amorphous Al2O3 with 7.2×10¹⁴ F atoms/cm², reaction Al* + PMe3(g) → Al(PMe3)* at a top Al atom (originally bonded to 2 O and 2 F), A = 1.11 nm² per surface cell by rev-vdW-DF2//r2SCAN+rVV10 (remark: not checked against measurements; one patch of a glass that a learned potential made; the surface is metastable, as it has a lower form) -> reaction energy of the ligand's uptake -1.51 eV
glassy AlF3, reaction AlCl* + F* + HCl(g) → AlCl2* + HF(g) at a top Al atom (originally bonded to 5 F), A = 1.39 nm² per surface cell by rev-vdW-DF2//r2SCAN+rVV10 (remark: not checked against measurements; one site of one small amorphous model) -> reaction energy of the ligand's uptake 0.44 eV
clean (-111)-oriented slab of monoclinic HfO2, reaction Hf* + Hhfac(g) → Hf(hfac)* + H* (on O) at a top Hf atom (originally bonded to 6 O), A = 1.31 nm² per surface cell by HSE06-D3(BJ)//r2SCAN+rVV10 (remark: not checked against measurements) -> reaction energy of the ligand's uptake -3.00 eV